Simulation summary

With HSE, we obtain for ordered HgSn0.5Si0.5P2 [I-4, tetragonal] a volume of 23.2 Å³/atom. Calculations on AlSiTe3 [C2/m, monoclinic] ((001) biaxial strain, ε = +1.5%) with rVV10 yield a volume of 30.8 Å³/atom. With GGA-PBEsol, we obtain for MgNi3Ag2 [P-3m1, trigonal] (remark: without LO-TO splitting) a top optical phonon of 296 cm-1. Calculations on BaSnN2 [I-42d] with GGA-PBEsol yield an elastic constant C13 of 65.84 GPa, an elastic constant C33 of 79.53 GPa, an elastic constant C44 of 42.15 GPa, a Poisson's ratio (Hill average) of 0.335, a longitudinal speed of sound in a polycrystal of 4.488 km/s and a transverse speed of sound in a polycrystal of 2.237 km/s.